Computed values

PBEsol on HSE06 geometries gives Cl on O's site next to Ta on Zr's site in monoclinic ZrO2 (space group P21/c) (charge +1, spin 1/2, on the O site with 3 Zr at a mean 2.09 Å, about C1 symmetry, nucleus: Zr with 7 O at 2.05 to 2.26 Å, 3.49 Å from the atom with the most spin) (remark: hardly checked against measurements for such a metal; the isotropic part lacks core polarization) a b(⁹¹Zr) (axial hf coupling, A∥ = a + 2b) of 0.57 MHz.